DFT results

We ran MGGAC on Ti3Pd2Zn (P4mm) and found that its magnetic moment per atom is 0.2 μB per atom. When Co5Ti (Amm2) is calculated with BLYP, the magnetic moment per atom is 0.8 μB per atom. When Al$_3$Co$_6$Cr$_2$V (Immm, orthorhombic) is calculated with r2SCAN meta-GGA, the magnetic moment per atom is 0.7 μB per atom. When LaFe2 (Fd-3m) is calculated with HSE06 hybrid DFT, the magnetic moment per atom is 1.6 μB per atom. We ran HSE06 hybrid DFT on EuGaRh (P4/nmm, tetragonal) and found that its magnetic moment per atom is 2.3 μB per atom. When Co$_7$Rh (Fm$\bar{3}$m, cubic) is calculated with rSCAN, the magnetic moment per atom is 1.8 μB per atom. We ran DFT (PBEsol) on Au$_2$GaMn (Fm$\bar{3}$m, cubic) (on the lattice of MnCu2Ga) and found that its magnetic moment per atom is 0.8 μB per atom. When Mn$_7$Pd (Fm$\bar{3}$m, cubic) (-1% biaxial strain in the (001) plane) is calculated with r2SCAN meta-GGA (remark: doubtful: the cells may be in different spin or electronic states, so their differences needn't come from the stated change), the magnetic moment per atom is 3.4 μB per atom. We ran r2SCAN+rVV10 on Ni6SiGa (P4/mmm) and found that its magnetic moment per atom is 0.2 μB per atom. When ReFeB2 (Amm2) is calculated with BLYP, the magnetic moment per atom is 0.4 μB per atom. When CoO$_2$SSi (Pmc2$_1$, orthorhombic) (at 4 GPa) is calculated with DFT-LDA, the magnetic moment per atom is 0.2 μB per atom. When manganese(II) niobate (C2/m, monoclinic) is calculated with RS-DDH, the magnetic moment per atom is 0.6 μB per atom. When AgCoP (F-43m) (on the lattice of RhCoP) is calculated with rev-vdW-DF2, the magnetic moment per atom is 0.0 μB per atom. We ran TASK on CaMn$_2$P$_2$ (I4/mmm, tetragonal) and found that its magnetic moment per atom is 1.2 μB per atom. We ran r2SCAN+rVV10 on Co$_4$NiPdY$_6$ (I4/mmm, tetragonal) (-2.4% uniaxial strain along [100]) and found that its magnetic moment per atom is 0.2 μB per atom. When Cr$_3$Rb$_3$SSe$_5$ (Cm, monoclinic) is calculated with DFT-LDA, the magnetic moment per atom is 0.8 μB per atom. When Al$_2$Co$_3$La (P6/mmm, hexagonal) is calculated with OFR2, the magnetic moment per atom is 0.2 μB per atom. When Ti2MnFePt4 (Cmmm) is calculated with DFT (PBEsol), the magnetic moment per atom is 0.7 μB per atom. When stannite copper manganese tin selenide (I$\bar{4}$2m, tetragonal) (+1% biaxial strain in the (001) plane) is calculated with optB88-vdW, the magnetic moment per atom is 0.6 μB per atom. When Ag$_8$Cr (I4/mmm, tetragonal) is calculated with HSE06 hybrid DFT, the magnetic moment per atom is 0.5 μB per atom. We ran HSE12s on Ag$_3$CoPd$_2$Sc$_3$Zn$_3$ (Imm2, orthorhombic) and found that its magnetic moment per atom is 0.1 μB per atom. When TaNiP (P63/mmc) (on the lattice of HfNiP) is calculated with r2SCAN meta-GGA, the magnetic moment per atom is 0.0 μB per atom. We ran HSE06 hybrid DFT on Ti$_2$VW (Fm$\bar{3}$m, cubic) and found that its magnetic moment per atom is 0.9 μB per atom. When Cl$_4$F$_2$K$_2$Mn (I4/mmm, tetragonal) is calculated with HSE06 hybrid DFT, the magnetic moment per atom is 0.3 μB per atom.